First-principles data

At the r²SCAN+rVV10 level, rhombohedral Ca2PI (space group R-3m) shows an E_form of -1.6 eV atom⁻¹.
According to r2SCAN meta-GGA, AgIn2S3I (space group Cm) has a high-frequency dielectric constant ε_∞ (r2SCAN) of 5.74.
According to r²SCAN+rVV10, rhombohedral Ba2PI (space group R-3m) has an elastic shear modulus of 16.5 GPa and an elastic modulus of 42 GPa.
According to r2SCAN meta-GGA, defect stannite ZnGa2Se4 (space group I-42m) has an E_form of -0.8 eV atom⁻¹.